First-principles data

- α-cristobalite SiO2(101) with 4.9 single silanols per nm², etch step (*CH2)2(*O)SiF + HF(g) → (*CH2)2SiF2 + *OH (HF breaking the Si-O back bond; CH2 in place of two of the site's O neighbours), 1.63 nm² cell: RPBE//r2SCAN+rVV10 (remark: not checked against measurements) reactant adsorption energy (negative if bound) -0.36 eV, energy of the product state with respect to the non-interacting reactants 0.20 eV